DFT results

| crystal | space group | method | result |
|---|---|---|---|
| Zn$_{2}$PtTa | No. 99 | PET-OMat-S (machine-learned potential) | Voigt–Reuss–Hill shear modulus 65.54 GPa; polycrystalline Young's modulus (Hill) 170.1 GPa; elastic stiffness c11 226.1 GPa; elastic stiffness c12 101.9 GPa; elastic stiffness c13 110.0 GPa; elastic stiffness c33 174.0 GPa |
| AlNbO4 | P2/c | SevenNet-l3i5+D3(BJ) (machine-learned potential) | Voigt–Reuss–Hill shear modulus 75.67 GPa; polycrystalline Young's modulus (Hill) 201.5 GPa; frequency of the highest optical mode at Γ in the computed cell 810.0 cm-1; polycrystalline Poisson's ratio ν (Hill average) 0.331; polycrystalline longitudinal elastic wave velocity v$_{l}$ 7.762 km s⁻¹; polycrystalline transverse sound velocity 3.899 km s⁻¹ |